DFT results

At the ωB97X-D3(BJ) level, the product complex of the gas-phase reaction MoH2Cp2 + SiH(NH2)3 → MoH3Cp + Si(NH2)3(cyclo[CHCHCHCHCH]) (singlet; second reactant: a molecular model of a hydride on nitride; surface modeled: silicon nitride) shows an entropy difference ΔS vs. free reactants (298 K, 1 bar) of -187.2 J/(mol K) and a sum of Hirshfeld charges on the atoms of the first reactant of 0.04 e.